According to r²SCAN+rVV10, wurtzite Al0.75Sc0.25N with Zn on 4.17% of the cation sites and O on 4.17% of the anion sites (stress-free, one quasi-random Al34Sc12Zn2N46O2 cell, uniform polarization reversal through the layered hexagonal structure) (remark: not checked against measurements) has a ΔE$_{sw}$ (switching barrier) of 132.5 meV per formula unit and an energy of the polarization-reversed state with respect to the starting state, for a fixed dopant arrangement of 10.1 meV per formula unit.
According to HSE06-D3(BJ)//r²SCAN+rVV10, the reaction Ga* + TiF4(g) → [1 Ti in Ga's place, with 1 F adsorbed]* + GaF3(g) at a top Ga atom (originally bonded to 3 O) on pristine β-Ga$_2$O$_3$(010) (1.37 nm² cell) (remark: not checked against measurements; the surface is metastable, as it has a lower form) has a ΔE$_{conv}$ of -0.07 eV.
At the binary-encounter-Bethe (BEB) theory on Hartree-Fock orbitals with an ωB97M-V threshold level, gaseous MoOF (name: fluorooxomolybdenum) (remark: not checked against measurements; Hartree-Fock's electronic state may differ from DFT's) shows a maximum total EI cross section of 6.47 Å² and an electron energy E$_{max}$ at peak ionization cross section of 94 eV.
According to r²SCAN+rVV10, H$_2$O$_2$ on H-terminated 4H-SiC(0001), all top-layer Si dangling bonds capped by H (coverage 1.02 per nm², intact) (remark: not checked against measurements; at best metastable, as a reacted form is lower in r2SCAN+rVV10) has an adsorption energy E$_{ads}$ (negative = exothermic) of -0.17 eV.
At the HSE level, B on Si's site next to interstitial Na in diamond cubic Si (space group Fd-3m) (in its lowest form at each charge) shows a hydrostatic strain-induced shift in formation energy for charge state q = 0 at ΔV/V = -1.5% of -23 meV, a hydrostatic strain-induced shift in formation energy for charge state q = 0 at ΔV/V = +1.5% of 20 meV, an E$_f$(ε) − E$_f$(0) for charge state q = 0, biaxial strain ε = -2% in the (001) plane, most favorable orientation of -30 meV, an E$_f$(ε) − E$_f$(0) for charge state q = 0, biaxial strain ε = +2% in the (001) plane, most favorable orientation of 42 meV, a change in defect formation energy at -1% strain under uniaxial stress along [110] for charge state 0, most favorable orientation of -16 meV and a change in defect formation energy at +1% strain under uniaxial stress along [110] for charge state 0, most favorable orientation of 1 meV.
According to HSE06 on r²SCAN geometries, a Zn atom (bonded to 3 O; to 4 O without the defect; 3.17 Å from the defect) at an O vacancy holding two H (charge +2; as one H on metal and a hydroxyl; the missing O was bonded to 1 In and 3 Zn; nearest metals Zn at 1.9 Å, In at 1.9 Å, Zn at 2.0 Å, Zn at 3.1 Å and Zn at 3.2 Å) in reduced-density amorphous InGaZnO$_4$ (ρ = 4.75 g cm⁻³) (remark: such values missed their lab check; a learned potential made the glass) has a QCC C_Q for Zn-67 of 47.4 MHz.
At the transition-state theory with Eckart tunneling on r²SCAN-D4//ωB97X-D3(BJ) level, the gas-phase protolysis Pt(MeCp)(CH3)3 + CH3CH(CH3)OH → Pt(CH3CH(CH3)O)(MeCp)(CH3)2 + CH4 (remark: the same calculation in ωB97M-V missed its lab check on rates) shows a decadic logarithm of the reaction rate constant in cm³ per molecule per second at 100 °C in the high-pressure limit of -37.0, a decadic logarithm of the reaction rate constant in cm³ per molecule per second at 200 °C in the high-pressure limit of -32.7, a decadic logarithm of the reaction rate constant in cm³ per molecule per second at 300 °C in the high-pressure limit of -29.9 and a decadic logarithm of the reaction rate constant in cm³ per molecule per second at 400 °C in the high-pressure limit of -27.8.
At the PBE0-D3(BJ) level, the gas-phase reaction Ba(dmap)2 → Ba(dmap) + dmap (dmap: 1-dimethylamino-2-propoxo) (remark: not checked against measurements) shows a bond dissociation energy at 298 K (as an enthalpy) of 406.1 kJ/mol and an entropy change of the reaction at 298 K and 1 bar of 217 J/(mol K).
According to rev-vdW-DF2, the reaction Ni(tmeda)Cl2* → Ni(CH3N(CH3)CH2CHN(CH3)CH3)Cl2* + H* on Si-terminated NiSi2(111) (tmeda: tetramethylethylenediamine) (remark: a much lower path may exist; it probably has a faster way to split) has a C–H distance in the transition state, breaking bond of 1.78 angstrom, a modulus of the imaginary harmonic frequency of the transition structure on a rigid slab of 465 cm⁻¹, a net QTAIM charge on the adsorbate in the transition state of -0.16 e and a ZPE correction to the forward barrier of -0.17 eV.
At the transition-state theory on optB88-vdW//r²SCAN+rVV10 level, dicarbonyl(cyclopentadienyl)(ethyl)ruthenium adsorbed on clean (110) surface of molybdenum (1.12 nm² cell) (remark: not checked against measurements) shows an Arrhenius activation energy of molecular desorption at 250 °C of 3.73 eV, a 150 °C rate constant for desorption as the intact molecule, as log10(k/s⁻¹) of -23.9, a 250 °C rate constant for desorption as the intact molecule, as log10(k/s⁻¹) of -15.4, a 350 °C rate constant for desorption as the intact molecule, as log10(k/s⁻¹) of -9.6 and a 450 °C rate constant for desorption as the intact molecule, as log10(k/s⁻¹) of -5.5.
According to r²SCAN+rVV10, polar orthorhombic (Pca21) ZrO$_2$ with Ba on 3.12% of the cation sites and compensating vacancies on 1.56% of the O sites ((111) film at +3% biaxial strain, one quasi-random Zr31BaO63 cell, single domain, axis 1 the long one and 3 along the polarization as counted from fluorite) (remark: not checked against measurements) has an effective piezoelectric coefficient d$_{33}$,f of a clamped film along the film normal of 0.37 pm/V.
At the one-shot HSE06 on r²SCAN+rVV10 orbitals and geometries level, an unsupported ($\bar{1}$11) nanosheet comprising 3 cationic layers of m-ZrO$_2$ (P21/c) (with 4 H2O taken up on each face per 44 Å² cell) (remark: not checked against measurements; some molecules are loosely bound and turn easily; sensitive to the arrangement of H; the k-mesh can miss a band edge) shows an ionisation potential referenced to the higher of the two faces' vacuum levels of 7.35 eV, an ionisation energy I measured to the lower of the slab's two vacuum levels of 6.43 eV, a χ (face with higher E$_{vac}$) of 1.78 eV, an electron affinity χ at the face with the lower vacuum level of 0.87 eV and a computed band-gap energy (counting any surface states) of 5.57 eV.
At the r²SCAN ΔSCF on r²SCAN+rVV10 geometries level, an O atom (in Cl2H2MoO2; bonded to H and Mo; one of 2 alike) of the adsorbed product of the step O-MoCl3(OH)* + H2O → O-MoCl2(OH)2* + HCl (earlier: MoCl5 binds at O-H and loses Cl as HCl, then H2O replaces the grafted group's Cl with OH, releasing HCl) on low-cristobalite SiO$_2$ (101) facet terminated by single silanols at 4.9/nm² (coverage 0.61 per nm²) (remark: not checked against measurements; the product may have lower forms) shows a XPS chemical shift of O 1s vs. O bonded to 2 H in H$_2$O(g) of -2.18 eV, an O 1s initial-state shift vs. O bound to 2 H in H$_2$O(g) of 1.21 eV and a final-state relaxation contribution to the O 1s chemical shift from oxygen bonded to 2 hydrogen atoms in the free H$_2$O molecule of -3.39 eV.
At the ωB97M(2)//PBE0-D3(BJ) level, the gas-phase reaction ZnH(OiPr) → ZnH2 + Me2CO (remark: not checked against measurements) shows a one-step enthalpy of the transition state relative to the reactants at 298 K of 133.5 kJ/mol.
At the HSE level, wurtzite ZnO with Li on 25% of the cation sites and In on 25% of the cation sites (stress-free, one quasi-random Zn24Li12In12O48 cell) (remark: not checked against measurements) shows a static relative permittivity ε$_r$ normal to c at constant strain of 10.24 and a static k value along c at fixed strain of 13.65.
At the r²SCAN level, F-43m SiGe containing 7.3×10²⁰ cm⁻³ of Tl_Ge defects (3.12% of Ge sites) (ordered alloy, periodic array of neutral dopants, at the undoped r2SCAN lattice, no spin-orbit coupling) (remark: the same calculation in HSE06 missed its lab check) shows a computed shift in band-gap energy when the undoped host is given as many holes, balanced by a uniform negative background charge of 0.016 eV, an optical effective mass of the undoped host with the same number of holes in a jellium background of 0.318 m_0 and an unscreened ħω_p (undoped host, same hole concentration in jellium) of 1.78 eV.
At the rev-vdW-DF2 level, N2H4 adsorbed on Ru(0001) shows a minimum bond length from adsorbed-species nitrogen to surface ruthenium of 2.19 angstrom, a d_N–H of the adsorbed species of 1.03 angstrom and an adsorbate N–N bond length of 1.48 angstrom.
At the binary-encounter-Bethe (BEB) theory on Hartree-Fock orbitals with an ωB97M-V threshold level, gaseous CFI (name: fluoroiodomethylene) (remark: not checked against measurements) shows a k$_{iz}$ (Maxwellian, T$_e$ = 2 eV) of 3.1e-16 m³/s, a k$_{iz}$ (Maxwellian, T$_e$ = 3 eV) of 2.3e-15 m³/s, a k$_{iz}$ (Maxwellian, T$_e$ = 5 eV) of 1.3e-14 m³/s and a k$_{iz}$ (Maxwellian, T$_e$ = 10 eV) of 6e-14 m³/s.
At the PBE0-D3(BJ) level, the gas-phase reaction LaI3 → LaI2 + I shows a La-I bond distance to the departing ligand in the reactant complex of 2.948 angstrom, a Wiberg-Mayer bond order to the leaving group (total) of 1.10, a compliance-based force constant of the bond that breaks of 118 N/m, a Σq_Bader over the atoms of the leaving ligand, reactant state of -0.64 e and a bond snapping energy (electronic, unrelaxed fragments) of 404 kJ/mol.
At the r²SCAN+rVV10 level, the reaction [C4H9O3P]H* + MoO2Cl2 → [C4H9O3P]MoO2Cl* + HCl at a full inhibitor layer of butylphosphonic acid (bound by BuPO3H2 + OH* → PC4H10O3* + H2O; 3.4 per nm²) on amorphous MoO$_3$ with an OH density of 4.1 nm⁻², as a model of native Mo oxide (1.46 nm² cell) (remark: not checked against measurements; from a constrained structure, not a true saddle; one patch of a glass that a learned potential made) shows a transition-state energy relative to the separated reactants of -0.20 eV and an activation energy E$_a$ referenced to the adsorbed state of 0.49 eV.
At the r²SCAN-D4/SMD//B3LYP-D4 with no outer waters level, the aqueous equilibrium [VOF(OH)2] + HF + H2O ⇌ [VOF2(OH)(H2O)2] (remark: not checked against measurements, and ωB97M-V/SMD's mean absolute error on binding constants is 8.1 log units) shows a logarithmic equilibrium constant log K at 25 °C of 3.9.
According to B2GP-PLYP-D3(BJ)//ωB97X-D3(BJ), the gas-phase dissociative electron attachment e⁻ + GaBr3(NHMe2) → GaBr2(NHMe2) + Br⁻ (remark: not checked against measurements) has a thermodynamic threshold (T = 0 K) of 0.69 eV.
At the CCSD(T)//ωB97X-D3(BJ) level, the gas-phase dissociative ionization e⁻ + CH3CCl3 → CCl3 + CH3⁺ + 2 e⁻ (parent molecule: 1,1,1-trichloroethane) shows a thermodynamic threshold (T = 0 K) of 13.49 eV.
At the HSE level, O vacancy with 2 added H atoms near the amorphous HfO$_2$/amorphous InGaZnO$_4$ interface (5.7 Å into the amorphous HfO2 from interface 1) (remark: one site in one model; one charge is only metastable; the passivant doesn't stay bonded at the defect; includes a wider rearrangement of the stack; this method missed its lab check) shows a (+4/+2) charge transition level above the a-InGaZnO$_4$ VBM of 3.39 eV.
At the r²SCAN with HSE06 band edges level, a Ta atom occupying a Sr lattice site in cubic strontium titanium trioxide (in the growth that favours it most, with chemical potentials relative to the elements of -0.55 eV for Ta and -2.83 eV for Sr) (remark: not checked against measurements) shows an energy of formation for net charge +3 with the electron chemical potential at the VBM of -7.81 eV and a midgap formation energy of -2.81 eV.
At the detailed balance with unit sticking on optB88-vdW//rev-vdW-DF2 level, CH$_3$I(ads) on W(110) (remark: the same calculation in rev-vdW-DF2 missed its lab check on binding energies) shows a log10(k$_d$/s⁻¹) for desorption at 200 °C of 3.1, a log10(k$_d$/s⁻¹) for desorption at 300 °C of 5.2 and a log10(k$_d$/s⁻¹) for desorption at 400 °C of 6.6.
At the r²SCAN level, an O atom (bonded to 3 In and 1 Zn; 3.90 Å from the defect) at interstitial H (charge -1; as a hydroxyl; nearest metals In at 2.5 Å, In at 2.6 Å, In at 2.6 Å, Ga at 2.9 Å and In at 3.0 Å) in non-crystalline In–Ga–Zn oxide with [In]:[Ga]:[Zn] = 1:2:1 (remark: such values missed their lab check; a learned potential made the glass; it may ionize in a larger cell; metals trap two of the electrons, and in HSE06 such forms are almost never as stable as charge +1; includes a lasting rearrangement of the glass) shows a C_Q (e²qQ/h) of ¹⁷O of -1.50 MHz and an electric-field-gradient (EFG) asymmetry η of 0.70.
At the rev-vdW-DF2 on r²SCAN+rVV10 geometries level, the reaction Si-N + NH3 → Si-NH2 + H-N of one molecule with one Si-N bond in amorphous SiN:H containing 20 at.% hydrogen (modeled as Si$_{44}$N$_{62}$H$_{26}$) (at one 1.71 Å bond picked as typical, with the attacked Si bonded to 4 N, and the leaving N to 3 Si at angles of 111° and 131° to the bond) (remark: not checked against measurements; the glass is a bond-switching model) shows a pre-reactive complex energy relative to the separated reactants (free molecule and empty glass) of 1.10 eV.
According to harmonic transition-state theory on rev-vdW-DF2, SiBr$_2$CH$_3$* dissociation to CH$_3$* + SiBr$_2$* on Si-terminated TiSi$_2$ (C54) (111) (remark: this method missed its lab check on barriers) has a base-10 logarithm of the forward reaction rate constant in s⁻¹ at 200 °C of 3.1, a base-10 logarithm of the forward reaction rate constant in s⁻¹ at 300 °C of 4.8, a base-10 logarithm of the forward reaction rate constant in s⁻¹ at 400 °C of 6.0 and a log10 of the reverse rate constant in s⁻¹ at 300 °C, per site at unit coverages of 7.6.
According to HISS, a threefold-coordinated Ga atom with one dangling bond and three N neighbours, near the interface between SiO$_2$ and the polar faces of GaN (0.7 Å into the GaN from interface 1, the Ga face, (0001), of GaN against SiO2, total charge 0, reaction: Ga• + H2O → Ga-OH + H) (remark: one path at one site in one model; the released atom ends up bonded, not free; an end point may not be fully relaxed; may include a change elsewhere in the stack; not checked against measurements) has an energy barrier from the initial state to the transition state of 1.87 eV.
At the PBEsol ΔSCF on r²SCAN+rVV10 geometries level, an O atom (in C2H7HfO3; bonded to H and Hf) of the adsorbed product of the step O-Hf(OMe)3* + H2O → O-Hf(OH)(OMe)2* + MeOH (earlier: Hf(OMe)4 monomer binds at O-H and loses OMe as MeOH) on hydroxylated m-HfO$_2$($\bar{1}$11) with terminal and bridging OH coverages of 2.3 and 2.3 nm⁻² (coverage 0.76 per nm²) (remark: not checked against measurements; the product may have lower forms) shows a XPS chemical shift of O 1s vs. O bonded to 2 H in H$_2$O(g) of -2.85 eV.
According to r²SCAN, the Σ41 (910)[001] symmetric tilt grain boundary in bcc Ta (remark: a lower structure may exist) has a largest cavity radius, center to nearest nucleus of 2.42 angstrom.